## TiGa₅ZnN₇(512) (Cm)
r2SCAN results
specific surface energy: 1.92 J/m^2

## Ga₄CoTiGe(100) (P4/mmm), no spin
r2SCAN results
specific surface energy: 0.83 J/m^2

## Zr2Sn (P63/mmc), (21-30) surface
r2SCAN results
specific surface energy: 1.51 J/m^2

## Cu₂Ag₂Te₃I₂(10-11) (P-3m1)
r2SCAN+rVV10 results
remark: perhaps lowered by a distortion
specific surface energy: 0.20 J/m^2